CeMnPuO6 in P42nm by r2SCAN+U -> mean Bader charge (Ce) 2.41 e, mean Bader charge (Mn) 1.88 e, mean Bader charge (Pu) 2.60 e, mean Bader charge (O) -1.15 e
FrMnInF6 in Imma by r2SCAN+U -> electrons per atom (filled shells, F 2p) 5.7, band centre from the valence band top (filled shells, F 2p) -4.54 eV
Rb2O2 in Immm by r2SCAN with spin–orbit coupling -> valence spin splitting 0.00 meV, valence spin splitting coefficient α 0.00 eV Å, conduction spin splitting 0.00 meV, conduction spin splitting coefficient α 0.00 eV Å
InCrBr2F in P4/mmm by HSE06 -> computed band gap 0.97 eV
Y3P2Se in I4/mmm by r²SCAN -> interband ε2 (0.5 eV) 2.3, interband ε2 (0.75 eV) 1.7, interband ε2 (1 eV) 0.64, interband ε2 (1.25 eV) 0.46, interband ε2 (1.5 eV) 0.62, interband ε2 (2 eV) 3.6
Pd12Pt6Sn in R-3 by r²SCAN -> electrons per atom (filled shells, Sn 5p) 2.5, band centre from the Fermi level (filled shells, Sn 5p) -4.28 eV
Zr2RuRh in P4/mmm by r²SCAN -> shear modulus 54.0 GPa, Young's modulus 148 GPa, Poisson ratio 0.37, density 9.18 g/cm³, hydrostatic bulk modulus 183 GPa, universal anisotropy index 0.10
GdAu in Pm-3m by r²SCAN -> computed band gap with spin-orbit coupling 0.00 eV